Crystal & System & Functional & Remark & Result \\
\hline
InMe3 adsorbed on fluorinated anatase TiO2(001), with 4.7 terminal F per nm² & coverage 0.78 per nm², intact & rev-vdW-DF2//r2SCAN+rVV10 & not checked against measurements; the real surface's reconstruction is left out; a bond of the surface opens & adsorption energy, negative when adsorption is favourable -0.85 eV \\
trisilylamine adsorbed on a free monolayer of WS2 & coverage 0.72 per nm², intact & RPBE-D3//r2SCAN+rVV10 & not checked against measurements & adsorption energy, negative when adsorption is favourable -0.60 eV \\
TaBr5 adsorbed on Al-terminated Al3Ta(110) precovered with 17.2 Al per nm² & 1.4 nm² cell & r2SCAN+rVV10//rev-vdW-DF2 & the same calculation in rev-vdW-DF2 missed its lab check on clean surfaces & surface binding energy of the adsorbate, E$_b$ (negative if bound) -1.20 eV; change in adsorption energy relative to the clean surface (positive = weaker binding) 1.44 eV \\
dicobalt hexacarbonyl tert-butylacetylene adsorbed on hydroxylated rutile SnO2(110), with 4.7 terminal OH and 4.7 bridging OH per nm² & coverage 0.78 per nm², intact & r2SCAN+rVV10 & not checked against measurements; depends on the slab's thickness & adsorption energy, negative when adsorption is favourable -0.95 eV \\
Al(CH$_3$)$_3$ on η2-CuAl(001) with mixed Al/Cu termination (cell axes ordered b < c < a) & - & rev-vdW-DF2 & this method missed its lab check & surface binding energy of the adsorbate, E$_b$ (negative if bound) -1.25 eV; formation energy referenced to solid Al and gas-phase CH$_4$ and H$_2$ 0.75 eV \\
IrCl3* on O-precovered Ir(111), 9.7 O nm⁻² & slab cell with a surface area of 1.03 nm² & RPBE//rev-vdW-DF2 & the same calculation in rev-vdW-DF2 missed its lab check on clean surfaces; the layer rearranges into a higher form than its reference, and a lower one may exist; the search may have missed a lower arrangement of the layer & surface binding energy of the adsorbate, E$_b$ (negative if bound) -0.85 eV \\
MeOH adsorbed on fluorinated wurtzite ZnO(0001), with 5.6 bridging F per nm² & coverage 0.92 per nm², intact & ωB97M-V//r2SCAN+rVV10 & not checked against measurements; the slab has an unscreened polarization field; a bond of the surface opens & adsorption energy, negative when adsorption is favourable -1.16 eV \\
O$_3$(ads) on PF$_3$-precovered Rh(111) with a PF$_3$ areal density of 3.0 × 10^14 cm⁻² & surface cell area 1.01 nm² & optB88-vdW//rev-vdW-DF2 & the same calculation in rev-vdW-DF2 missed its lab check on clean surfaces; an adsorbed state may be short-lived; only a state on top of the layer, and a chemisorbed one may have been missed; it may split as it lands & surface binding energy of the adsorbate, E$_b$ (negative if bound) -0.22 eV \\
O$_3$ on GaN(0001) where there are three Cl to every four outermost Ga atoms & intact molecule, surface coverage 0.95 nm^-2 & rev-vdW-DF2//r2SCAN+rVV10 & not checked against measurements; distant slab atoms move, so it may depend on the cell's size; the slab has an unscreened polarization field; at best metastable, as a reacted form is lower in r2SCAN+rVV10 & adsorption energy, negative when adsorption is favourable -0.16 eV \\
AlH(CH$_3$)$_2$(ads) on (Al,Rh)-terminated RhAl(110) (Rh precoverage = 15.8 atoms/nm²) & surface cell area 1.01 nm² & optB88-vdW//rev-vdW-DF2 & the same calculation in rev-vdW-DF2 missed its lab check on clean surfaces; a bond is so stretched that an adsorbate may be little more than its pieces; a pose with a barely broken bond is lower; an adsorbed state may be short-lived; it may split as it lands & surface binding energy of the adsorbate, E$_b$ (negative if bound) -3.12 eV; change in adsorption energy relative to the clean surface (positive = weaker binding) -0.76 eV \\
CH$_2$CCH$_2$ on Al-terminated NiAl(100) & - & RPBE//rev-vdW-DF2 & the same calculation in rev-vdW-DF2 missed its lab check & surface binding energy of the adsorbate, E$_b$ (negative if bound) -2.03 eV; formation energy ΔE$_f$ with respect to gaseous CH$_4$ and H$_2$ 2.81 eV \\
Mo((CH3)3CN)2Cl2 adsorbed on Mo(110) precovered with 6.8 Cl per nm² & surface cell area 1.75 nm² & optB88-vdW//rev-vdW-DF2 & the same calculation in rev-vdW-DF2 missed its lab check on clean surfaces; a ligand has nearly left the adsorbed molecule & surface binding energy of the adsorbate, E$_b$ (negative if bound) -2.00 eV \\